Computed values

Q: What does DD-r2SCAN give for a vacancy on the Ti sublattice in antiferrodistortive TiSrO₃ (overall spin moment 1 μB when the defect charge is -1, 0 μB when it is -2, metastable arrangement when it is -2) (remark: one charge is never the lowest (negative U); depends on the cell's size; may include a distortion of the host itself; from an extrapolated curve; such barriers missed their lab check, and real ones can be far lower)?
A: The classical capture barrier from the configuration-coordinate curves (hole capture at charge -2) is 0.07 eV.

Task: estimate the HSE06-D3(BJ)//r2SCAN+rVV10 result for the reaction O-H* + Zr(NMe2)4 → O-Zr(NMe2)3* + HNMe2 (first ligand exchange) on hydroxylated beta-Ga₂O₃ (010) surface with 5.8 terminal and 5.8 bridging OH groups per square nanometre (1.37 nm² supercell) (remark: not checked against measurements; a surface atom is also pulled from its site; other bonds change too).
Answer: reaction energy (from the separated reactants to the separated products) -1.71 eV and desorption energy of the gaseous product 0.86 eV

Q: What does r2SCAN meta-GGA give for O vacancy with added N near the amorphous HfO₂/amorphous SiO₂ interface (model 2) (at a depth of 0.3 Å in amorphous HfO₂ from interface 1) (remark: one site in one model; the glass itself may hold the carrier; the passivant doesn't stay bonded at the defect; includes a wider rearrangement of the stack; its depth differs with its charge; the same calculation in HSE06 missed its lab check)?
A: The transition level above valence band of amorphous HfO2 (+5/+4) is 0.20 eV and the transition level above valence band of amorphous HfO2 (+4/+1) is 0.51 eV.

Task: estimate the DD-r2SCAN result for interstitial Ta in alpha-Al2O3 in R-3c (net spin 2 μB at charge -1 and 1 μB at charge -2, in a metastable form at charge -1) (remark: one charge is never the lowest (negative U); such values missed their lab check).
Answer: relaxation energy (charge -1, from the geometry of charge -2) 1.26 eV, Huang Rhys factor (charge -1, from the geometry of charge -2) 24, effective phonon energy (charge -1, along the -1/-2 configuration coordinate) 43 meV, relaxation energy (charge -2, from the geometry of charge -1) 1.23 eV, Huang Rhys factor (charge -2, from the geometry of charge -1) 24 and effective phonon energy (charge -2, along the -1/-2 configuration coordinate) 41 meV

Q: What does ωB97M-V/SMD//B3LYP-D4 give for the aqueous cleavage of the Ge-O bond of Ge(OH)3-OGe(OH)3 (a cluster model of GeO2) by acid hydrolysis with H3O⁺ (2 further explicit waters, etchant at 1 mol/L, associative path) (remark: this method missed its lab check; in ωB97M-V/SMD it lies below a neighboring minimum, so is no barrier from that side; probably too high, as the hydronium must stay beside the bond)?
A: The Gibbs energy of the second transition state relative to the separated reactants (H transfer, 25 °C) is 40.0 kJ/mol and the Gibbs energy of the third transition state relative to the separated reactants (Ge-O breaks and H transfer, 25 °C) is 36.7 kJ/mol.

Task: estimate the optB88-vdW//rev-vdW-DF2 result for the reaction PH* → H* + P* on Mo/Si-terminated tetragonal MoSi2(110) (remark: not checked against measurements).
Answer: reaction energy (each species adsorbed separately) -0.75 eV

Task: estimate the HSE06 ΔSCF result for an O atom (bonded to 2 Si at 1.60 Å with an angle of 158°; 4.2 Å from the defect's centre; 3.0 Å into the amorphous SiO2 from the SiO2/HfO2 interface nearest the channel's upper face) at a Si dangling bond (backed by two Si and one Ge) with added F (charge 0; 0.2 Å into the amorphous SiO2 from the Si0.5Ge0.5/SiO2 interface at the channel's upper face) in a stack of HfO₂/SiO₂/strained-Si₀.₅Ge₀.₅(001) stack (Si in-plane lattice parameter) (remark: atoms' shifts narrowly missed their lab check; one small model of the interface; the alloy is an ordered stand-in).
Answer: core-level O 1s binding-energy shift (relative to the same atom without the defect) -0.05 eV

Task: estimate the r2SCAN+rVV10 result for the reaction O-H* + O-GaMe2* → (O)2GaMe* + CH4 (later ligand exchange; following O-H* + GaMe3 → O-GaMe2* + CH4; the grafted Ga is bonded to two O of the surface) on hydroxylated monoclinic HfO₂(001), with 7.6 bridging OH per nm² (cell area 1.06 nm²).
Answer: calculated gap of the thin slab with its surface states (before the step) 4.13 eV